Computed values

A Cl atom (in CH3Cl2Si; bonded to Si, and to Al of the surface) of reacted SiMeCl3 (split into CH3Cl2Si (on Al and O) and Cl (on Al)) on bare α-Al2O3(0001) (coverage 0.73 per nm²) was studied in PBEsol ΔSCF on r2SCAN+rVV10 geometries (remark: its lab check passed, but had no case like this; other products may be lower), where its Cl 2p3/2 core-electron binding energy (CEBE) from the adsorbate-free substrate's vacuum level on a scale anchored to one measured line equals 205.58 eV.
Within r2SCAN ΔSCF on r2SCAN+rVV10 geometries, a Cl atom (bonded to Hf of the surface) of reacted MoO2Cl2 (split into ClMoO2 (on Hf and O) and Cl (on Hf)) on amorphous HfO2 with 6.7 F per nm² (coverage 0.84 per nm²) (remark: its lab check passed, but had no case like this; one small patch, and a learned potential made the glass; the surface is metastable, as it has a lower form; other products may be lower) is found to have a Cl 2p3/2 core-electron binding energy (CEBE) from the adsorbate-free substrate's vacuum level on a scale anchored to one measured line of 203.52 eV.